[RPBE//r2SCAN+rVV10] α-cristobalite SiO2(101) with a single-silanol density of 4.9 nm⁻², reaction O-SiHCl2* + N2O → O-SiCl2(OH)* + N2 (oxidant's insertion; following O-H* + SiHCl3 → O-SiHCl2* + HCl; the grafted Si is bonded to one O of the surface), cell area 1.63 nm² (remark: not checked against measurements): activation energy from the adsorbed state = 2.03 eV, saddle-point energy relative to the reactant asymptote = 2.10 eV, reverse activation energy relative to the adsorbed products = 5.47 eV, effective barrier with desorption included (largest climb from any state to a later one along the reaction path) = 2.10 eV